DFT results

Task: estimate the HSE06 hybrid DFT result for AuInO2 (gold indium oxide) (R-3m).
Answer: single-crystal elastic constant C33 354.9 GPa, single-crystal elastic constant C44 19.63 GPa, VRH Poisson's ratio 0.369, longitudinal sound speed in the polycrystalline material 4.467 km s⁻¹, transverse sound velocity vt of the polycrystalline aggregate 2.034 km s⁻¹ and θD from elastic constants 278.4 K

Task: estimate the DFT (PBEsol) result for CsBaSrO6I (R3).
Answer: crystal density 5.217 g/cm^3, c lattice constant 17.18 Å, average distance between Sr and its 6 nearest neighbours 2.497 Å and average distance between Ba and its 6 nearest neighbours 2.775 Å

Task: estimate the B3LYP+SOC result for In2Ga2PSbAsN (Pm).
Answer: V/N 23.8 Å^3/atom

Task: estimate the optPBE-vdW result for BaRhAsO6 (P312).
Answer: V/N 14.7 Å^3/atom